With PBEsol, we obtain for fluorite-type magnesium fluoride a highest Gamma-point phonon wavenumber of the calculated cell of 468.4 1/cm.
With r2SCAN+rVV10, we obtain for the (0 0 1) surface plane of IrTiSi2 (P21/m) (6.0 Å film) a vacuum work function of 5.02 eV.
With r2SCAN+rVV10, we obtain for the (1 0 0) surface plane of chromium tantalate (Pmn21) (9.1 Å film) an electron affinity χ of 4.52 eV.
Calculations on the (10-10) surface of 2H-SiC (P63mc) (13.3 Å film, hydrogen-capped) with PBEsol (remark: doubtful: it includes the strain energy of another functional's geometry) yield a surface formation energy with respect to the bulk and H2 molecules of 0.000 J/m².